Ge2 Si1 Ta1 in P-4m2, #115 | RPA@r²SCAN (remark: doubtful: the cell and its end members may not have kept one structure) | enthalpy of mixing ΔH_mix from the F-43m end members SiGe and TaGe: 178.4 meV per atom